First-principles data

r2SCAN+rVV10 gives Y single atom on defective free-standing 1H-MoS2 monolayer with a seven-atom vacancy (1 Mo + its 6 S neighbours) (where it lands) a nearest-neighbor Y–S distance of 3.19 Å.